DFT results

[PET-OMat-S (machine-learned potential)] tetragonal SrC2 [I4/mmm], +0.5% biaxial strain in the (100) plane: total energy per atom referenced to zero strain = 0.439 meV/atom, average in-plane stress (σ_xx + σ_yy)/2 (tensile > 0) = 0.689 GPa
[DFT (PBEsol)] BaPdP [P6̄m2, hexagonal]: C13 = 41.16 GPa, C33 = 111.9 GPa, C44 = 28.45 GPa, direction-averaged ω_p = 4.423 eV, basal-plane Drude plasma energy ħω_p = 5.356 eV, c-axis unscreened plasma energy = 1.155 eV
[HSE12s+SOC] CdMg₄S₂Se₃ [Imm2, orthorhombic]: computed electronic band gap = 3.01 eV
[DFT (PBEsol)] CaAuZn₂Si [I4mm, tetragonal], -3.6% strain along [100], no Poisson relaxation (remark: without LO-TO splitting): highest optical phonon frequency at Γ = 361 cm^-1